Calculated properties

Formula  Symmetry  System  Functional  Remark  Result
clean monoclinic HfO₂(1̄11) surface  -  Al atom (bonded to 3 Cl, and to O of the surface) of intact adsorbed AlCl3, θ = 0.76 nm⁻²  HSE06 ΔSCF on r2SCAN+rVV10 geometries  its lab check passed, but had no case like this; its calibration, in a metal, may not carry over  Al 2p3/2 core-level binding energy (CLBE, from the surface's pre-adsorption vacuum level, aligned to one measured peak) 79.91 eV
Al₃Y  #194  site-exchange disorder, long-range order parameter S = 0.75, with 1 fully ordered and 0 fully disordered  DFT-PBEsol  the lattice partly rebuilt itself on relaxing  d_min(Y–Y) 2.90 Å; minimum Y–Al nearest-neighbor distance 2.76 Å; d_min(Al–Al) 2.47 Å